Rh3Pt4Zn2 (space group C2/m) by DFT (r2SCAN) -> single-crystal elastic constant C11 341 GPa, single-crystal elastic constant C12 188 GPa, single-crystal elastic constant C13 152 GPa, single-crystal elastic constant C22 314 GPa, single-crystal elastic constant C23 199 GPa, single-crystal elastic constant C33 338 GPa
ZnNiCr4S8 (space group F-43m) by DFT (r2SCAN) -> Zn 3d orbital occupancy per atom 10, centroid of the occupied Zn 3d PDOS (E_VBM = 0) -7.07 eV, Ni 3d orbital occupancy per atom 8.5, centroid of the occupied Ni 3d PDOS (E_VBM = 0) -2.71 eV, Cr 3d orbital occupancy per atom 4.7, centroid of the occupied Cr 3d PDOS (E_VBM = 0) -2.44 eV